Computed values

a-AlHfWO$_x$ (Al:Hf:W = 47:36:17)
functional: r2SCAN+rVV10
remark: a learned potential made the glass
ρ: 6.358 g/cc
Young modulus: 117 GPa
mean cation coordination number: 5.27
mean nearest-neighbour bond distance: 1.939 Å
formation energy E$_f$: -3.16 eV per atom

a-Si-B-O-N (cation ratio Si:B = 63:37, N/(N+O) = 0.31)
functional: r2SCAN+rVV10
remark: a learned potential made the glass
ρ: 2.276 g/cc
Young modulus: 88.5 GPa
mean cation coordination number: 3.62
mean nearest-neighbour bond distance: 1.585 Å
formation energy E$_f$: -2.17 eV per atom

Ni–Co–Ta metallic glass (55 at.% Ni, 34 at.% Co and 11 at.% Ta)
functional: r²SCAN
remark: a learned potential made the glass
ρ: 10.41 g/cc
mean number of nearest neighbours: 12.2
mean nearest-neighbour bond distance: 2.526 Å
formation energy E$_f$: 0.0311 eV per atom

a-As–Se–S (26 at.% As, 41 at.% Se and 33 at.% S)
functional: r2SCAN+rVV10
remark: a learned potential made the glass
ρ: 3.675 g/cc
Young modulus: 14.2 GPa
mean number of nearest neighbours: 2.26
mean nearest-neighbour bond distance: 2.324 Å
formation energy E$_f$: 0.00990 eV per atom

a-Si-Al-O-N (cation ratio Si:Al = 59.5:40.5, N/(N+O) = 0.2)
functional: a learned potential
ρ: 2.644 g/cc
number density: 78.92 atoms/nm³
mean cation coordination number: 4.097

Zr–Nb–Si metallic glass (53 at.% Zr, 14 at.% Nb and 33 at.% Si)
functional: r²SCAN
remark: a learned potential made the glass
ρ: 6.061 g/cc
mean number of nearest neighbours: 11.9
mean nearest-neighbour bond distance: 3.022 Å
formation energy E$_f$: -0.492 eV per atom

a-Ge–Sb–Se–S (10 at.% Ge, 28 at.% Sb, 52 at.% Se and 10 at.% S)
functional: r2SCAN+rVV10
remark: a learned potential made the glass
ρ: 4.686 g/cc
Young modulus: 16.9 GPa
mean number of nearest neighbours: 2.56
mean nearest-neighbour bond distance: 2.532 Å
formation energy E$_f$: -0.214 eV per atom

a-Si-O-N (N/(N+O) = 0.32)
functional: r2SCAN+rVV10
remark: a learned potential made the glass
ρ: 2.575 g/cc
Young modulus: 124 GPa
mean cation coordination number: 4.00
mean nearest-neighbour bond distance: 1.670 Å
formation energy E$_f$: -2.24 eV per atom

Co–Fe–B metallic glass (42 at.% Co, 34 at.% Fe and 24 at.% B)
functional: r²SCAN
remark: a learned potential made the glass
ρ: 7.780 g/cc
mean number of nearest neighbours: 12.2
mean nearest-neighbour bond distance: 2.420 Å
formation energy E$_f$: -0.0113 eV per atom

amorphous Ge20Sb5Se46Te29
functional: r2SCAN+rVV10
remark: a learned potential made the glass
ρ: 4.772 g/cc
Young modulus: 16.5 GPa
mean number of nearest neighbours: 2.50
mean nearest-neighbour bond distance: 2.517 Å
formation energy E$_f$: -0.0994 eV per atom

a-AsTeSe (atomic ratio As:Te:Se = 10:30:60)
functional: r2SCAN+rVV10
remark: a learned potential made the glass
ρ: 4.839 g/cc
Young modulus: 15.5 GPa
mean number of nearest neighbours: 2.20
mean nearest-neighbour bond distance: 2.532 Å
formation energy E$_f$: 0.0752 eV per atom

a-Si-O-N (N/(N+O) = 0.9)
functional: r2SCAN+rVV10
remark: a learned potential made the glass
ρ: 3.008 g/cc
Young modulus: 249 GPa
mean cation coordination number: 4.02
mean nearest-neighbour bond distance: 1.733 Å
formation energy E$_f$: -1.22 eV per atom

amorphous Sb24Ge11.5Ga10S54.5
functional: a learned potential
ρ: 3.943 g/cc
number density: 38.29 atoms/nm³
mean number of nearest neighbours per atom: 2.799

a-Si–As–Se (11.5 at.% Si, 24 at.% As and 64.5 at.% Se)
functional: a learned potential
ρ: 3.811 g/cc
number density: 31.81 atoms/nm³
mean number of nearest neighbours per atom: 2.473

amorphous Mg59Al35Sc6 oxide
functional: a learned potential
ρ: 2.987 g/cc
number density: 86.69 atoms/nm³
mean cation coordination number: 4.685

Ni–Fe–B metallic glass (50 at.% Ni, 12 at.% Fe and 38 at.% B)
functional: r²SCAN
remark: a learned potential made the glass
ρ: 7.557 g/cc
mean number of nearest neighbours: 11.4
mean nearest-neighbour bond distance: 2.304 Å
formation energy E$_f$: -0.117 eV per atom

amorphous Si50B28La17Y5 oxynitride with 40% N
functional: r2SCAN+rVV10
remark: a learned potential made the glass
ρ: 3.453 g/cc
Young modulus: 90.7 GPa
mean cation coordination number: 4.24
mean nearest-neighbour bond distance: 1.913 Å
formation energy E$_f$: -2.26 eV per atom

a-Ge–Sb–Se–S (13.5 at.% Ge, 24 at.% Sb, 36.9 at.% Se and 25.6 at.% S)
functional: a learned potential
ρ: 4.215 g/cc
number density: 33.24 atoms/nm³
mean number of nearest neighbours per atom: 2.576

amorphous As20Sb20Se60
functional: a learned potential
ρ: 4.732 g/cc
number density: 32.86 atoms/nm³
mean number of nearest neighbours per atom: 2.497

Fe–Co–B–P metallic glass (85 at.% Fe, 5 at.% Co, 5 at.% B and 5 at.% P)
functional: r²SCAN
remark: a learned potential made the glass
ρ: 7.447 g/cc
mean number of nearest neighbours: 12.3
mean nearest-neighbour bond distance: 2.553 Å
formation energy E$_f$: 0.0545 eV per atom

a-ZnGaWO$_x$ (Zn:Ga:W = 55:25:20)
functional: r2SCAN+rVV10
remark: a learned potential made the glass
ρ: 5.787 g/cc
Young modulus: 69.0 GPa
mean cation coordination number: 4.47
mean nearest-neighbour bond distance: 1.926 Å
formation energy E$_f$: -1.89 eV per atom